Simulation summary

a-InGaZnO4 (cooling rate 3 K/ps), Ga atom (neighbours O at 1.90, 1.93, 1.94, 1.98 and 1.98 Å; H at 2.11 Å; nearest metal Ga at 2.98 Å; 2.11 Å from the defect) at interstitial H (charge 0; as H on metal; nearest metals Zn at 1.7 Å, Ga at 2.1 Å, Ga at 2.6 Å, In at 2.9 Å and In at 3.3 Å) | LAK on r2SCAN geometries (remark: a learned potential made the glass; the structure isn't a minimum in HSE06; the isotropic part lacks core polarization; this form is never the stable one in HSE06) | A_iso(⁶⁹Ga): -72.0 MHz | ⁶⁹Ga hyperfine tensor eigenvalue closest to zero: -60.6 MHz | ⁶⁹Ga hyperfine coupling A_yy (intermediate-magnitude principal value): -77.4 MHz | ⁶⁹Ga hyperfine principal value (largest in magnitude): -78.0 MHz
CF3 on α-cristobalite SiO2(101) with 2.4 trimethylsiloxy and 2.4 OH groups per nm², non-dissociative adsorption, θ = 0.61 nm⁻² | r2SCAN+rVV10 (remark: one of several forms of this termination; at best metastable, as a reacted form is lower in r2SCAN+rVV10) | net atoms-in-molecules (Bader) charge on the adsorbate: -0.03 e | E_vac(after adsorption) − E_vac(before adsorption): 0.05 eV | absolute Hirshfeld spin moment of the adsorbate: 0.96 Bohr magnetons